First-principles data

1. TaVH (space group Cm, no. 8), (010) slab, 8.1 Å thick film: PBEsol workfunction 3.79 eV
2. ZrPI, Te substituting for I in a sheet, 11.1% Te: r²SCAN (remark: doubtful) workfunction 6.63 eV
3. Mn2P (space group P-62m, no. 189), (10-10) slab, 5.2 Å thick film: PBEsol workfunction 4.41 eV
4. W, film with its surfaces parallel to the (001) planes, slab thickness of about 8 Å: PBEsol workfunction 4.43 eV